DFT results

## tetragonal Al7YN8 in P4/mmm
PBEsol results
remark: doubtful: the gap is so narrow that the bands may be inverted
electron effective mass m*: 0.10 m₀

## Cs3Na2Br5 in I4/mmm
PBEsol results
electron effective mass m*: 0.39 m₀

## cubic TiHfSn2O6 in Fm-3m
r2SCAN results
electron effective mass m*: 0.26 m₀

## tetragonal CuNaO in I4/mmm
PBEsol results
electron effective mass m*: 0.61 m₀